We ran PET-OMAD-S (machine-learned potential) on epsilon-TiH2 (+1.6% biaxial strain in the (001) plane, other dimensions held) and found that its lowest zone-center optical phonon frequency (negative if imaginary) is 1104 1/cm.

When K2Ca2AsSb (P4mm) is calculated with LAK, the volume is 36.4 Å^3/atom.

When NbTaC (P3m1) is calculated with DFT-PBE, the single-crystal elastic constant C13 is 130.2 GPa, the single-crystal elastic constant C33 is 459.5 GPa, the single-crystal elastic constant C44 is 105.6 GPa, the basal-plane ρλ is 26.83 10⁻¹⁶ Ω m², the Hill-averaged Poisson ratio is 0.279 and the v_L (polycrystal) is 6.010 km/s.

We ran PBE+D3(BJ) on BiSbTe3 (R-3m) (-1.5% uniaxial strain along [1-100]) and found that its strain energy E_s is 1.153 meV atom⁻¹ and its longitudinal stress in uniaxial tension (+) or compression (−) is -0.751 GPa.